| Crystal | Symmetry | Functional | Remark | Enthalpy of formation [eV atom⁻¹] | expt. |
|---|---|---|---|---|---|
| CoAg3Ti4 | C222 | DFT-LDA | doubtful: it includes the strain energy of another functional's geometry | 0.06 | - |
| Sc6Bi2SbSe3 | C2/m | PET-MAD-S 1.6 (machine-learned potential) | - | -1.36 | - |
| Ca6SnSiO2 | Pmma | SevenNet-l3i5+D3(BJ) (machine-learned potential) | - | -1.66 | - |
| scrutinyite (PbO2) | - | DFT (PBEsol) | - | -0.92 | formation enthalpy = -265.8 kJ/mol (α, 298 K) |
| CoMnVS4 | Cm | DFT (PBEsol) | - | -0.83 | - |
| Hf2TiGa2 | P4/mbm | hybrid DFT (HSE06) | doubtful: it includes the strain energy of another functional's geometry | -0.53 | - |
| Zn2ZrSn3O10 | Cm | DFT (PBEsol) | - | -1.92 | - |
| Al5P2As2Sb | R3m | DFT (r2SCAN) | - | -0.56 | - |
| Ni5Ag3 | Cmmm | PET-OMat-S (machine-learned potential) | - | 0.27 | - |
| Lu2W3O12 | C2/c | DFT-LDA | doubtful: it includes the strain energy of another functional's geometry | -2.96 | - |
| Zr5VRu4 | P4/mmm | DFT (r2SCAN) | not the ground state; doubtful | -0.54 | - |
| ZrTaSi | P4/nmm | hybrid DFT (HSE06) | doubtful: it includes the strain energy of another functional's geometry | -0.81 | - |